Computed values

## SnReMo₂S₈ in Pmm2, ordering with Pmm2 symmetry, 0% of pairs unlike
r2SCAN results
remark: doubtful: it includes the strain energy of another functional's geometry
energy relative to the Pmm2 ordering with 57% unlike pairs: -79.42 meV per atom